According to GGA-PBEsol, a substitutional Pt impurity at the Ge site in Hf4Co7Ge6 [Im-3m] (1 in 12) has a density of states within about 0.4 eV of the Fermi level of 0.501 states/eV per atom.
At the r²SCAN+SOC level, a substitutional Cu impurity at the Ag site in Ba4Rh2Ag [I-42d] (1 in 4) shows a density of states within about 0.4 eV of the Fermi level of 0.487 states/eV per atom.
According to HISS, a substitutional W impurity at the Ta site in A15 Ta3Au (1 in 24) has a density of states within about 0.4 eV of the Fermi level of 0.785 states/eV per atom.
At the MVS level, LaFeIn5 [P4/mmm] (remark: not the ground state) shows a density of states within about 0.4 eV of the Fermi level of 0.661 states/eV per atom, a spin polarisation near the Fermi level of -34.92 % and a largest spin moment on one atom of 2.744 μB.